DFT results

DFT-r2SCAN run on rhombohedral Ca2CuO2Br (space group R-3m) finished: volume = 19 Å³/atom
DFT-r2SCAN run on tetragonal WCo3Al2 (space group P4/mmm) finished: energy of formation = -0.3 eV/atom